Calculated properties

Compound & Space group & System & Functional & Remark & Result & measured \\
\hline
ZrNiCuAl & F$\bar{4}$3m & +1.5% biaxial (001) strain at constant perpendicular cell length & HSE06 & - & density of states within about 0.2 eV of the Fermi level 0.292 states/eV per atom; mean Fermi velocity 5.058 10⁵ m/s; energy relative to the unstrained cell 6.341 meV/atom; mean in-plane stress, positive in tension 4.536 GPa & - \\
LiTi$_{2}$IO$_{6}$ & R3 & - & PBEsol & - & lowest optical phonon at the zone centre (negative if imaginary) 94.41 cm⁻¹ & - \\
AgCuAl$_{2}$ & P6$_{3}$mc & - & MACE-MPA-0 (machine-learned potential) & without LO-TO splitting & highest zone-center phonon 293 cm-1 & - \\
Cr$_{5}$Al & P4/mmm & - & r2SCAN & doubtful & density of states within about 0.2 eV of the Fermi level 0.130 states/eV per atom; spin polarisation near the Fermi level -62.02 %; largest spin moment on one atom 2.659 μB & - \\
CaLaPrZn & I4/mmm & - & PBEsol & doubtful & volume 30.8 Å³/atom & - \\
ordered Cd$_{0.75}$Hg$_{0.25}$S$_{0.5}$Se$_{0.5}$ & R3m & +3% biaxial strain parallel to (10$\bar{1}$0) & PET-MAD-S 1.6 (machine-learned potential) & without LO-TO splitting & highest zone-center phonon 270 cm-1 & - \\
Pd$_{4}$Si & Cmmm & - & PBEsol & - & bulk modulus 188 GPa & Pd4Si (amorphous): bulk modulus 182 GPa (298 K, derived from measured elastic constants) \\
CaPbHf$_{2}$O$_{6}$ & Imm2 & - & PBEsol & - & hole mass (harmonic mean over directions) 1.728 m_e & - \\
CaTc$_{2}$O$_{8}$ & P$\bar{3}$m1 & - & rVV10 & - & calculated band gap 3.03 eV & - \\
LaLuInF7 & Amm2 & - & SevenNet-0 (machine-learned potential) & without LO-TO splitting & highest zone-center phonon 482 cm-1 & - \\
Cs2KRbCa4Sb4 & I4mm & -1.5% uniaxial strain along [100], other dimensions held & r2SCAN & - & lowest optical phonon at the zone centre (negative if imaginary) 37.60 cm⁻¹; mean electronic relative permittivity 5.506; long-wavelength refractive index (mean over directions) 2.346 & - \\
CdAlSiN$_{3}$ & P2$_{1}$ & - & PBEsol & - & bulk modulus 193 GPa & - \\
ordered HgTe$_{0.75}$Se$_{0.25}$ & P$\bar{4}$3m & - & PBEsol & - & volume 33.0 Å³/atom & - \\
PtZn$_{3}$ & Pmm2 & - & HSE06 & - & bulk modulus 131 GPa & - \\
sodium antimonite & C2/c & - & PBEsol+D3(BJ) & - & electron effective mass 0.43 m_e & - \\
CdSnO$_{2}$ & I$\bar{4}$2d & constrained to the CdZnO$_{2}$ lattice & HSE06 & - & density of states within about 0.2 eV of the Fermi level 0.202 states/eV per atom & - \\